Simulation summary

Formula, System, Method, Quadrupole coupling eQVzz/h of ⁶⁷Zn [MHz], Net spin on the atom (in its Voronoi cell) [electrons]
wurtzite ZnO, "substitutional Cu impurity at the Zn site adjacent to the Zn vacancy, charge -1, spin 1, about Cs symmetry, nucleus: Zn with 4 O at 1.95 to 2.02 Å, 3.26 Å from the atom with the most spin, mean of 2 alike", PBEsol on HSE06 geometries, 8.21, 0.007